Simulation summary

Q: What does PET-OMAD-S+D3(BJ) (machine-learned potential) give for ordered Ga$_{0.2}$Al$_{0.8}$P in I$\bar{4}$m2?
A: The lowest q = 0 optical phonon frequency ν$_{opt}$ (minus sign if imaginary) is 82.38 cm⁻¹, the direction-averaged lattice contribution to the thermal conductivity at room temperature is 37.78 W/(m K), the 300 K lattice thermal conductivity (LTC) transverse to the c axis is 44.30 W/(m K) and the orientation-averaged phonon thermal conductivity at room temperature for isotopically pure material is 38.23 W/(m K).

Task: estimate the DFT-LDA result for Nb2 S4 Se3 Te1 W2 in Pm.
Answer: DOS near E$_{F}$ (about ±0.4 eV) 0.388 states/eV per atom

Q: What does HSE give for Ni1 O6 Se1 Sr1 in P312 (under an applied pressure of 2 GPa)?
A: The computed VBM–CBM gap is 3.13 eV.

Q: What does HSE give for Be4Te3O in P-43m?
A: The harmonic average of the effective mass of holes over crystal directions is 0.342 mₑ.

Q: What does SCAN give for 2H-VS2 in P63/mmc?
A: The computed VBM–CBM gap is 0.00 eV.

Q: What does HSE06+D3 give for TiP2O6F2 in P-3m1 (-1.5% biaxial strain in the (0001) plane) (remark: doubtful: two programs disagree under rVV10)?
A: The lattice constant c is 6.149 Å.

Task: estimate the GGA-PBEsol result for MgPdZn in Amm2.
Answer: resistivity ρ at 300 K 8.0 uOhm cm

Q: What does HISS give for strontium osmium hydride (Sr$_{2}$OsH$_{6}$) in Fm$\bar{3}$m?
A: The computed VBM–CBM gap is 4.25 eV.

Task: estimate the r²SCAN result for LaHg$_{3}$Al intermetallic in I4mm.
Answer: DOS near E$_{F}$ (about ±0.2 eV) 0.397 states/eV per atom

Q: What does HSE give for ordered RhCd$_{0.5}$Hg$_{1.5}$ in Cmmm (uniaxially strained by +1.5% along [010])?
A: The volume is 18.0 A^3/atom.

Q: What does PET-OMat-S (machine-learned potential) give for scandium nickel telluride (Sc$_{2}$Ni$_{2}$Te) in P$\bar{6}$m2?
A: The polycrystalline shear modulus in the Voigt-Reuss-Hill approximation is 21.09 GPa, the VRH Young's modulus is 58.42 GPa, the C$_{11}$ is 108.3 GPa, the C$_{12}$ is 85.37 GPa, the C$_{13}$ is 63.88 GPa and the C$_{33}$ is 120.2 GPa.

Q: What does r²SCAN give for Cd1 Sb1 Te1 Tl1 in R3m?
A: The computed VBM–CBM gap is 0.00 eV.

Q: What does r²SCAN give for WCuAl2 in I4/mmm?
A: The density ρ is 8.825 g/cm^3, the mean nearest-neighbour distance is 2.668 Å, the lattice parameter a is 3.773 Å, the lattice constant c is 7.968 Å and the ⟨d$_{NN}$⟩ (Cu site, 12-fold coordination) is 2.718 Å.

Task: estimate the r²SCAN result for W$_{2}$Ta intermetallic in Cmmm.
Answer: E$_{form}$ -0.10 eV atom⁻¹

Q: What does HSE give for Ca1 Ge1 O6 Y2 in R$\bar{3}$?
A: The computed VBM–CBM gap is 6.11 eV.

Q: What does GAM give for Cl3 Ge1 Na1 in R3c (under biaxial strain of +2.25% in the (0001) plane)?
A: The total (electronic + ionic) dielectric constant is 5.6.